Q: What does PBEsol give for ZrTiVMn3 (P63mc)?
A: The density is 7.27 g/cm³, the energy above competing phases is 35 meV/atom and the states at Fermi level is 1.22 per eV per atom.